Simulation summary

TiCrC2 [R-3m], (11-20) slab, thickness t = 8.8 Å by MACE-MPA-0 (machine-learned potential) → surface energy 2.7 J m-2
AlGaN2 [R-3m], Ge substituting for Ga, 6.25% Ge by r2SCAN → length of lattice vector a 2.926 Å, c-axis length 14.35 Å, average distance from the dopant site to its 6 nearest neighbors 2.099 Å, relative change in mean atomic volume 0.674 %
Pd6BiSb3Se4 [Cm] by RPBE → formation energy -0.3 eV atom⁻¹
orthorhombic GeS, freestanding sheet, 1 ML by r2SCAN+rVV10 → hole conductivity effective mass (directional harmonic mean) 0.316 m₀
ordered Zr0.5Ti0.5O2 [Pmn2_1], (100) slab, thickness t = 3.9 Å by rigid-ion Morse (force field) → surface energy 0.8 J m-2
NaBaBi [P31m], neutral native Na interstitial (Na_i), 27-atom supercell, referenced to the pure elements by PBEsol (remark: doubtful) → defect formation energy 1.3 eV
LuF3 [P-3m1], (10-10) slab, thickness t = 6.7 Å by PBE → IP 8.9 eV
La3Y3Nb2O14 [Pm] by SevenNet-0 (machine-learned potential) → Debye temperature ΘD from the average sound velocity 456.2 K